4H-SiC, O–vacancy defect pair (O(C)–v(Si)), C_h–Si_k site pair, total magnetization 2 μ_B (q = 0) and 1 μ_B (q = -1); DD-r2SCAN (remark: from an extrapolated curve; such barriers missed their lab check, and real ones can be far lower); classical electron capture barrier at charge 0 from the configuration coordinate diagram: 0.79 eV
gas-phase EI fragmentation pathway Ta(NH2)3 + e⁻ → [Ta(NH2)2]⁺ + NH2 + 2e⁻; B2GP-PLYP-D3(BJ)//ωB97X-D3(BJ) (remark: not checked against measurements; a ground state's spin is unsure); thermochemical threshold at 0 K: 10.72 eV
neutral K atom interacting with a neutral Pt atom in vacuum, lowest-lying state found, unrestricted orbitals; scalar-relativistic r2SCAN; twice the total spin projection (2S_z) at 0.7 Å: 1; twice the total spin projection (2S_z) at 0.8 Å: 1; twice the total spin projection (2S_z) at 0.9 Å: 1; twice the total spin projection (2S_z) at 1 Å: 1; twice the total spin projection (2S_z) at 1.1 Å: 1; twice the total spin projection (2S_z) at 1.2 Å: 1
the aqueous cleavage of the Si-Si bond of Si(SiH3)2(OH)-SiH3 (a cluster model of silicon) by HF, 4 further explicit waters, etchant at 1 mol/L, associative path; PBE0-D3(BJ)/SMD//B3LYP-D4 (remark: this method missed its lab check); Gibbs energy of activation at 25 °C taken as the largest increase from the reactants or any preceding minimum: 94.5 kJ mol⁻¹; log10 of the pseudo-first-order Eyring rate constant per bond in s⁻¹ at 25 °C and 1 mol/L etchant: -3.8
the gas-phase ion-pair formation e⁻ + TiBr2 → TiBr⁺ + Br⁻ + e⁻; r2SCAN-D4//ωB97X-D3(BJ) (remark: not checked against measurements; an electronic state is unsure); thermochemical threshold at 0 K: 8.07 eV
tetragonal (P42/nmc) Hf0.5Zr0.5O2 with Mg on 3.12% of the cation sites and compensating vacancies on 1.56% of the O sites, clamped to the polar phase's (111) plane at -3% biaxial strain, in its own lowest orientation, one quasi-random Zr16Hf15MgO63 cell; r2SCAN+rVV10 (remark: not checked against measurements; the tetragonal cell is distorted, and is tetragonal only on average); smallest pseudocubic lattice constant: 5.104 angstrom; intermediate pseudocubic lattice parameter: 5.107 angstrom; largest pseudocubic lattice parameter: 5.247 angstrom
breakdown of CH3C(C)CC(CH)CH3 already adsorbed on ruthenium (10-11) into CH3C(C)CH* and CH3CC*; harmonic transition-state theory on RPBE//rev-vdW-DF2; log10 of the forward rate constant in s⁻¹ at 200 °C: 4.3; log10 of the forward rate constant in s⁻¹ at 300 °C: 5.9; log10 of the forward rate constant in s⁻¹ at 400 °C: 7.0; log10 of the backward rate constant in site⁻¹ s⁻¹ at 300 °C and unit coverages: -1.0
benzotriazole adsorbed on bare CoSi2(111), ending in a Si-Co-Si trilayer, undissociated, 0.91 molecules/nm²; vdW-DF2 (remark: not checked against measurements); adsorption energy (negative if bound): -0.51 eV
clean (111) surface of Cu2O, surface O atom (bonded to 4 Cu; 1.1 Å below the surface's top heavy atom; one of 4 alike); r2SCAN on r2SCAN+rVV10 geometries (remark: another termination may be more stable; the surface is metastable, as it has a lower form); ground-state Bader charge of O: -1.09 e; Bader charge on O in the core-hole state, including the charge of the hole: -0.74 e
single-layer GeSe with the SnS-type structure, biaxial strain: +1%, polarization reversal: uniform, lattice: fixed; DFT-PBEsol (remark: not checked against measurements); energy barrier for polarization reversal: 29.98 meV per 4-atom cell
(101)-oriented α-cristobalite SiO2 with a single-silanol surface concentration of 4.9 × 10¹⁴ cm⁻², C atom (in C12H31AlN3; bonded to 3 H and C; 1.8 Å above the adsorbate-free surface's top heavy atom; one of 3 alike) of reacted Al(NEt2)3 (turned into C12H31AlN3 (with H from the slab, on O)), adsorbed at a surface density of 0.61 × 10¹⁴ per cm²; r2SCAN ΔSCF on r2SCAN+rVV10 geometries (remark: its lab check passed, but had no case like this; other products may be lower); C 1s XPS binding energy referred to the vacuum level of the surface before adsorption and calibrated to a single measured peak: 290.69 eV
(V, N)-codoped Hf0.5Zr0.5O2 in the antipolar Pbca structure (6.25% cation and 3.12% anion substitution, respectively), 0 GPa, Hf15Zr15V2O62N2 quasirandom supercell, single configuration; r2SCAN+rVV10 (remark: not checked against measurements); smallest pseudocubic lattice constant: 4.993 angstrom; intermediate pseudocubic lattice parameter: 5.055 angstrom; largest pseudocubic lattice parameter: 5.222 angstrom